DFT results

Within MS1, monoclinic Zn3Cd2Mg2S7 [Cm, No. 8] (remark: doubtful: it includes the strain energy of another functional's geometry) is found to have an E_form of -0.96 eV per atom.
SnTeSe [Pmn21] was studied in r2SCAN, where its bulk modulus B equals 27 GPa.